Calculated properties

At the r²SCAN level, tetragonal CuTi3Zn2(110) (space group P4/mmm, No. 123) (7.8 Å thick film) shows a work function φ of 3.98 eV.

According to SevenNet-l3i5+D3(BJ) (machine-learned potential), tetragonal AsCuO4(110) (space group I41md, No. 109) (6.7 Å thick film) has a surface energy σ of 0.69 J/m2.

According to GGA-PBEsol, orthorhombic AlAsIn2N2 (space group Imm2, No. 44) (remark: without LO-TO splitting) has an ω_max(Γ) of 658 cm^-1.

According to GGA-PBEsol, rhombohedral F6RhSr(11-20) (space group R-3m, No. 166) (10.8 Å thick film) has an electronic DOS in a window of about ±0.2 eV centered on the Fermi energy of 0.879 states/eV per atom, a spin polarization near E_F of -96.81 % and a largest atomic spin magnetic moment of 0.638 Bohr magnetons.

At the GGA-PBEsol level, the neutral Ag_K defect in trigonal AgCl6K2V (space group P-3m1, No. 164) (cell size N_atoms = 30) shows an electronic DOS in a window of about ±0.4 eV centered on the Fermi energy of 0.409 states/eV per atom, a spin polarization near E_F of 99.64 %, a total magnetic moment per cell of 6 Bohr magnetons and a largest atomic spin magnetic moment of 1.795 Bohr magnetons.

According to GGA-PBEsol, orthorhombic C3MoTi2 (space group Pnma, No. 62) has an elastic Debye temperature θ_D of 885.1 K.

At the HSE12s level, orthorhombic AlRu6Ti5(001) (space group Immm, No. 71) (12.9 Å thick film) (remark: doubtful: it includes the strain energy of another functional's geometry) shows a surface energy σ of 3.26 J/m2.

According to GGA-PBEsol, KNaHg2Br6 (space group R-3) has a lowest zone-center optical phonon frequency (negative if imaginary) of 30.52 cm^-1.

According to GGA-PBEsol, hexagonal PdSn(10-10) (space group P63/mmc, No. 194) (3.5 Å thick film) has a surface energy σ of 1.05 J/m2.

According to N12, trigonal AgPt(10-10) (space group P-3m1, No. 164) (9.6 Å thick film) has a theoretical energy gap of 0.00 eV.

At the r2SCAN+rVV10+SOC level, tetragonal AuPd4Zn5(110) (space group P4/mmm, No. 123) (8.1 Å thick film) shows a work function φ of 4.68 eV.

According to r²SCAN, orthorhombic Al3Au2Hf2RhZr (space group Amm2, No. 38) has a theoretical energy gap of 0.00 eV.